Crystal & Case & Method & Effective coordination number of Y & d$_{mean}$(Y), bond length [angstrom] & Effective coordination number of Hf & d$_{mean}$(Hf), bond length [angstrom] & Effective coordination number of Ta & d$_{mean}$(Ta), bond length [angstrom] \\
\hline
antipolar orthorhombic (Pbca) HfO2 with Y on 6.25% of the cation sites and Ta on 6.25% of the cation sites & stress-free, one quasi-random Hf28Y2Ta2O64 cell & r2SCAN+rVV10 & 6.8 & 2.259 & 6.8 & 2.134 & 6.8 & 2.052 \\